We ran Stillinger-Weber (force field) on Zn2CdHgS3Se (space group Pm) (-1.2% biaxial strain in the (001) plane) and found that its lowest zone-center optical phonon frequency (negative if imaginary) is 64.96 cm-1. We ran r²SCAN on alpha-boron (space group R-3m) (uniaxial strain ∥ [11-20]: +2.25%, transverse dimensions constant) and found that its lowest zone-center optical phonon frequency (negative if imaginary) is 483.1 cm-1, its mean electronic dielectric constant ε∞ is 9.004 and its orientationally averaged refractive index in the long-wavelength limit is 3.001. When unstrained B (beta-rhombohedral, R-3m) is measured, the electronic permittivity is 8.4 (polycrystal, short-wavelength side of the 21 um absorption band). When unstrained B (β-B, R-3m) is measured, the refractive index is 3.2 (at 1000 nm). When SrPdSn2Si (space group I4mm) is calculated with HSE12s, the lowest zone-center optical phonon frequency (negative if imaginary) is 91.31 cm-1. We ran PBEsol on TaVIr6Al4 (space group I4/mmm) (uniaxial strain ∥ [001]: +2.4%, transverse dimensions constant) and found that its lowest zone-center optical phonon frequency (negative if imaginary) is 83.63 cm-1. When Tl2CdGeS4 (space group I-42m) is calculated with LDA, the lowest zone-center optical phonon frequency (negative if imaginary) is 27.52 cm-1. When HfZrTi2As2 (space group I4mm) is calculated with r²SCAN, the lowest zone-center optical phonon frequency (negative if imaginary) is 103.2 cm-1. We ran HSE06 on Mg2La2Pd (space group I4/mmm) and found that its lowest zone-center optical phonon frequency (negative if imaginary) is 50.44 cm-1. We ran HISS on ZrTe (space group P-6m2) and found that its lowest zone-center optical phonon frequency (negative if imaginary) is 210.8 cm-1.